Within r2SCAN+rVV10, ScMnInBi3 (P4/nmm) is found to have a density of 9.38 g/cc, an energy relative to competing phases of 150 meV atom⁻¹, an energy of cohesion of 3.16 eV/atom and a total DOS at the Fermi energy of 0.55 per eV per atom.
Within r2SCAN+rVV10, In2Ge2S3 (P3m1) is found to have a density of 4.72 g/cc and an energy of cohesion of 3.75 eV/atom.
BeGa2SiN4 (Pna21) was studied in r2SCAN meta-GGA, where its density equals 4.95 g/cc, its energy relative to competing phases equals 29 meV atom⁻¹ and its energy of cohesion equals 5.16 eV/atom.
Within r2SCAN+rVV10, Bi3O4 (C2/c) is found to have a density of 9.06 g/cc, an energy relative to competing phases of 47 meV atom⁻¹ and an energy of cohesion of 3.95 eV/atom.
Within r2SCAN+rVV10, SnSe7 (P1) is found to have a density of 5.22 g/cc, an energy relative to competing phases of 32 meV atom⁻¹, an energy of cohesion of 2.93 eV/atom and a total DOS at the Fermi energy of 0.07 per eV per atom.
Tm4ScOsTe4 (Cm) was studied in r2SCAN+rVV10, where its density equals 8.60 g/cc, its energy relative to competing phases equals 50 meV atom⁻¹ and its total DOS at the Fermi energy equals 0.25 per eV per atom.
Within r2SCAN+rVV10, MoAu3P2 (Pm) is found to have a density of 12.83 g/cc, an energy relative to competing phases of 40 meV atom⁻¹, an energy of cohesion of 4.34 eV/atom and a total DOS at the Fermi energy of 0.23 per eV per atom.
BaTiAs2 (I-4m2) was studied in r2SCAN meta-GGA, where its density equals 5.01 g/cc, its energy relative to competing phases equals 210 meV atom⁻¹ and its energy of cohesion equals 4.11 eV/atom.
Fe5Ir7 (Cmmm) was studied in r2SCAN meta-GGA, where its density equals 16.78 g/cc, its energy relative to competing phases equals 112 meV atom⁻¹, its energy of cohesion equals 6.16 eV/atom and its total DOS at the Fermi energy equals 0.71 per eV per atom.
Within r2SCAN meta-GGA, BiOsO4 (Pnna) is found to have a density of 9.88 g/cc, an energy relative to competing phases of 7 meV atom⁻¹ and an energy of cohesion of 4.86 eV/atom.
When BaO (Fm-3m) is measured, the density is 5.992 g/cm³ and the cohesive energy is 983 kJ/mol (298.15 K, enthalpy of atomisation at 298 K). Within r2SCAN meta-GGA, NiAs-type baria is found to have a density of 6.20 g/cc, an energy relative to competing phases of 15 meV atom⁻¹ and an energy of cohesion of 5.18 eV/atom.
Within r2SCAN meta-GGA, strontium silicofluoride (R-3) is found to have a density of 3.48 g/cc, an energy relative to competing phases of 31 meV atom⁻¹ and an energy of cohesion of 5.22 eV/atom.
Ni5Mn4Al6Ge3O24 (Cm) was studied in r2SCAN meta-GGA, where its density equals 5.04 g/cc, its energy relative to competing phases equals 40 meV atom⁻¹ and its energy of cohesion equals 5.49 eV/atom.
Within r2SCAN meta-GGA, Li2Ag5F12 (P-1) is found to have a density of 5.20 g/cc, an energy relative to competing phases of 83 meV atom⁻¹ and an energy of cohesion of 3.11 eV/atom.
Within r2SCAN+U, Rb2Fe2O3 (Cm) is found to have a density of 3.67 g/cc and an energy relative to competing phases of 64 meV atom⁻¹.
Within r2SCAN+rVV10, Mg2VSe4F (P2_1/m) is found to have a density of 4.63 g/cc, an energy relative to competing phases of 121 meV atom⁻¹, an energy of cohesion of 4.02 eV/atom and a total DOS at the Fermi energy of 0.04 per eV per atom.
Within r2SCAN meta-GGA, MgBeO2 (P63mc) is found to have a density of 2.90 g/cc, an energy relative to competing phases of 270 meV atom⁻¹ and an energy of cohesion of 5.50 eV/atom.
Sm2MgSnO6 (P2_1/c) was studied in r2SCAN meta-GGA, where its density equals 7.25 g/cc and its energy relative to competing phases equals 7 meV atom⁻¹.
ZrTiVCrGe2 (P2_1/m) was studied in r2SCAN meta-GGA, where its density equals 6.64 g/cc, its energy relative to competing phases equals 68 meV atom⁻¹, its energy of cohesion equals 4.96 eV/atom and its total DOS at the Fermi energy equals 0.57 per eV per atom.
MgMo4O8 (C2) was studied in r2SCAN+U, where its density equals 5.24 g/cc and its energy relative to competing phases equals 139 meV atom⁻¹.
SrSnC (P2_1/m) was studied in r2SCAN meta-GGA, where its density equals 4.82 g/cc, its energy relative to competing phases equals 12 meV atom⁻¹, its energy of cohesion equals 4.74 eV/atom and its total DOS at the Fermi energy equals 0.26 per eV per atom.
Within r2SCAN meta-GGA, MnPd4B (Cmmm) is found to have a density of 9.57 g/cc, an energy relative to competing phases of 101 meV atom⁻¹, an energy of cohesion of 4.61 eV/atom and a total DOS at the Fermi energy of 0.17 per eV per atom.
BaTeO2(SO4) (P21) was studied in r2SCAN meta-GGA, where its density equals 4.11 g/cc, its energy relative to competing phases equals 93 meV atom⁻¹ and its energy of cohesion equals 4.59 eV/atom.
Within r2SCAN+rVV10, TiGeNbTe4 (P-1) is found to have a density of 6.49 g/cc, an energy relative to competing phases of 36 meV atom⁻¹, an energy of cohesion of 4.28 eV/atom and a total DOS at the Fermi energy of 0.20 per eV per atom.